m-HfO$_{2}$, (Sr$_{\mathrm{Hf}}$–Cu$_{\mathrm{i}}$) defect complex, charge +2, spin 1/2, about C1 symmetry by DD-PBE0 on HSE06 geometries → total spin-up minus spin-down population of the Cu atoms 0.00 electrons, total spin-up minus spin-down population of the Hf atoms -0.03 electrons, total spin-up minus spin-down population of the O atoms 1.01 electrons, total spin-up minus spin-down population of the Sr atoms 0.02 electrons